Calculated properties

Within LDA, a nanosheet of 3R-gallium(II) selenide (4L) (remark: doubtful) is found to have an ionization potential of 5.30 eV. In experiments on GaSe (phase not stated), the ionisation energy is 5.4 eV.
Within HSEsol, the (001) face of hafnium titanate (P2/c) (thickness t = 7.6 Å) is found to have an ionization potential of 7.11 eV.
The (010) face of baddeleyite-type hafnia (thickness t = 5.2 Å) was studied in r2SCAN, where its ionization potential equals 4.01 eV.
A sheet of SnCrTe3 was studied in PW91, where its ionization potential equals 4.85 eV.